Computed values

GGA-PBEsol gives the LaRhGe3(100) surface [I4mm] (t_film = 6.6 Å) a surface energy per unit area of 1.13 J/m².
LDA predicts that the CaPd2Si2(100) surface [I4/mmm] (t_film = 6.2 Å) (remark: doubtful: it includes the strain energy of another functional's geometry) has a surface energy per unit area of 1.53 J/m².